We ran r2SCAN meta-GGA on Al1 Ba1 F1 Te2 [P4/mmm] and found that its crystallographic density Dx is 5.583 g/cm³, its nearest-neighbor distance averaged over all atoms is 2.641 Å, its a-axis length is 5.687 Å, its cell parameter along the c axis is 4.033 Å and its avg. NN distance at the Al site (2 neighbors) is 2.016 Å.
When Hf1 O4 Zr1 [R-3m] is calculated with r2SCAN meta-GGA, the formation energy per atom is -3.80 eV/atom.